Calculated properties

NaCu4Se3 in P4/mmm, No. 123
functional: revPBE
calculated band gap: 0.00 eV

In2Te3 (diindium tritelluride), atomically thin sheet
functional: PBE+D3
calculated band gap: 0.70 eV

Ge2SiN4 in Cc, No. 9, (001) in-plane biaxial strain of +1.2%
functional: HSE06@PBE
calculated band gap: 3.83 eV

14H-silicon carbide in P3m1, No. 156
functional: DFT (LDA)
calculated band gap: 1.85 eV
lab value: SiC (phase not stated): band gap 2.86 eV (298 K, one of two polymorphs)